Calculated properties

LDA against the same structure gives Y2Te3 (R-3m) (compare: structure) a ΔE (LDA) relative to the lower-lying structure reported for this attempt of 69 meV atom⁻¹.
r²SCAN gives Mn2O(SO4) (I41/amd) a net magnetization of 0.00 μB/atom.
the Bethe-Salpeter equation (on r²SCAN's bands) gives paratellurite (TeO2) an Eb^BSE (lowest singlet exciton) of 0.543 eV, a splitting between the lowest singlet and the first non-dark singlet of 113 meV and an exciton singlet–triplet splitting of 236.9 meV.
r²SCAN predicts that Ba4Bi2O (I4mm) has a mean atomic volume of 37.9 A^3/atom.
r²SCAN gives SrPtSb (P63/mmc) a ΔHf of -1.07 eV/atom.
r²SCAN+U gives Ni3Pt2O8 (C2/m) a maximum local magnetic moment of 1.69 μ_B, a μ0M of 0.00 T and a lowest energy among non-FM spin configurations, referenced to FM of -77 meV per magnetic atom.
r²SCAN+U predicts that Co2Fe3VO8 (C2/m) has a ΔHf of -1.75 eV/atom.
r²SCAN gives Heusler Pd2MnAl a shear modulus G of 40 GPa and a modulus of elasticity in tension of 111 GPa.
r²SCAN gives Cr5O8 (C2/m) a maximum local magnetic moment of 2.21 μ_B, a μ0M of 0.74 T, an abs((N_↑ − N_↓)/(N_↑ + N_↓)) at EF of 100 % and a lowest energy among non-FM spin configurations, referenced to FM of -86 meV per magnetic atom.
r²SCAN+D4 gives BOF (Pca21) (orbitals: B F O) a calculated minimum vertical gap of the isolated monolayer minus its band gap of 0.00 eV, a monolayer ionization potential of 10.90 eV, a vacuum-level shift from one side of a freestanding layer to the other of 0.00 eV, a calculated Eg(monolayer) − Eg(bulk) of 0.13 eV and an isolated-layer net areal moment density m/A of 0 μB per nm².
GGA-PBE predicts that Hf3Fe2IrSb3 (Imm2) has a ΔHf of -0.54 eV/atom.
r²SCAN gives RuPS (P21/c) a calculated band gap of 1.43 eV.
r²SCAN predicts that K2CaSi4 (R3m) has a mass density of 2.00 g/cm^3, an energy above the convex hull of competing phases of 103 meV atom⁻¹ and a cohesive energy of 3.37 eV/atom.
HSE predicts that KLiTe (P4/nmm) has a calculated smallest direct band-gap energy Eg,dir of 3.28 eV.
GGA-PBEsol predicts that Rb2ZnCrF6 (P4/mmm) (remark: the magnetic order is undecided) has a net magnetization of 0.40 μB/atom.
HSE gives BaSrZrSnO6 (F-43m) a calculated band gap of 6.02 eV.
r²SCAN predicts that half-Heusler HfCoBi has a calculated smallest direct band-gap energy Eg,dir of 1.65 eV.
r²SCAN predicts that LuPdSn (Pnma) has a net magnetization of 0.00 μB/atom.
r²SCAN+rVV10 predicts that U2AsSe (C2/c) has a calculated band gap of 0.00 eV.
r²SCAN gives KN3 (R-3m) a ΔHf of -0.17 eV/atom. In experiments on KN3 (I4/mcm), the formation enthalpy is -0.33 kcal/mol.
r²SCAN gives CaNi4Si2 (I4/mcm) a ΔHf of -0.51 eV/atom.
r²SCAN predicts that Y2Co7 (R-3m) has a calculated band gap of 0.00 eV.
r²SCAN linear response, Monte Carlo gives LiCu3Ru2O6 (C2/m) a T_N (linear response) of 172 K.
r²SCAN+rVV10 gives Li8Hg3S6 (C2) a mass density of 4.53 g/cm^3, an energy above the convex hull of competing phases of 43 meV atom⁻¹ and a cohesive energy of 3.06 eV/atom.
r²SCAN gives CaMnPb (P-62m) a mean atomic volume of 25.5 A^3/atom.
r²SCAN+U predicts that Mn2VO6 (Pbcn) has a ΔHf of -2.04 eV/atom.
r²SCAN+U predicts that Rb2FeO(PO4) (Cc) has a maximum local magnetic moment of 3.66 μ_B, a μ0M of 0.00 T and a lowest energy among non-FM spin configurations, referenced to FM of -216 meV per magnetic atom.
r²SCAN predicts that RbLuV2O7 (R3) has a mass density of 3.98 g/cm^3, an energy above the convex hull of competing phases of 23 meV atom⁻¹ and a cohesive energy of 6.02 eV/atom.
GGA-PBE predicts that NiMn2O5 (P-1) has a calculated band gap of 0.00 eV.
GGA-PBE gives Mg3BeB5 (P-62m) a mean atomic volume of 10.2 A^3/atom.
r²SCAN predicts that YTa3C4 (P4/mmm) has a mean atomic volume of 12.0 A^3/atom.
GGA-PBE gives NaInPo2 (I-42d) a ΔHf of -0.41 eV/atom.